Calculated properties

According to PBE+D3(BJ), a neutral S-on-Hf antisite defect in HfSnSSe3 [P3m1] (24-atom supercell, elemental reference states) has a formation enthalpy of 5.2 eV.
According to PET-MAD-S 1.6 (machine-learned potential), a neutral vacancy on the Ge sublattice (site 1 of 2) in Ge2STe [Cm] (36-atom supercell, elemental reference states) (remark: doubtful: it relaxed to a cell whose proportions differ from the given one's by over 8%) has a formation enthalpy of -0.2 eV.
At the TPSS level, a neutral vacancy on the Te sublattice in vacancy-ordered double perovskite rubidium hexachlorotellurate (36-atom supercell, elemental reference states) (remark: doubtful: it includes the strain energy of another functional's geometry) shows a formation enthalpy of 6.5 eV.
At the PET-MAD-S 1.6 (machine-learned potential) level, a neutral vacancy on the Ti sublattice in ZrTi2Ga4 [I4/mmm] (28-atom supercell, elemental reference states) shows a formation enthalpy of 2.1 eV.
According to MACE-MPA-0+D3(BJ) (machine-learned potential), a neutral vacancy on the S sublattice (site 3 of 3) in W2S3Te [P3m1] (24-atom supercell, elemental reference states) has a formation enthalpy of 3.6 eV.
According to PBE+D3(BJ), a neutral vacancy on the Si sublattice in LiNbO3-type magnesium metasilicate (40-atom supercell, elemental reference states) has a formation enthalpy of 13.3 eV.
At the PET-MAD-S 1.6 (machine-learned potential) level, a neutral vacancy on the Nb sublattice (site 1 of 2) in HfNb2TiSi4 [R3m] (32-atom supercell, elemental reference states) shows a formation enthalpy of 1.8 eV.
According to rev-vdW-DF2, a neutral H interstitial in WMoSe4 [P-6m2] (24-atom supercell, elemental reference states) has a formation enthalpy of 1.1 eV.
According to DFT (PBE), a neutral N interstitial in YAl2In2N5 [R3m] (40-atom supercell, elemental reference states) (remark: doubtful: it includes the strain energy of another functional's geometry) has a formation enthalpy of 2.4 eV.
At the DFT (PBEsol) level, a neutral Pt vacancy in FePtSi4 [R-3m] (24-atom cell, from the pure elements) shows a formation enthalpy of 3.5 eV.
According to PBE+D3(BJ), a neutral S vacancy (site 4 of 4) in MoW3S8 [Imm2] (24-atom cell, from the pure elements) has a formation enthalpy of 3.5 eV.
According to DFT (PBEsol), a neutral Cu-on-Al antisite defect (site 2 of 4) in CuAl7 [C2/m] (Al-rich case, periodic cell with 32 atoms) has a formation enthalpy of 0.1 eV.
According to MACE-MPA-0+D3(BJ) (machine-learned potential), a neutral N interstitial in SnGe3Si2N8 [Pm] (28-atom supercell, elemental reference states) has a formation enthalpy of 3.6 eV.
According to DFT (r2SCAN), a neutral N interstitial in Ga3Al3N5P [P3m1] (36-atom supercell, elemental reference states) has a formation enthalpy of -0.4 eV.
At the DFT (PBE) level, a neutral Se vacancy in a sheet of HfSSe (36-atom cell, from the pure elements) shows a formation enthalpy of 2.9 eV.
At the rSCAN level, a neutral vacancy on the O sublattice (site 1 of 5) in silica [C2] (O-rich case, periodic cell with 24 atoms) (remark: doubtful: it includes the strain energy of another functional's geometry) shows a formation enthalpy of 6.1 eV.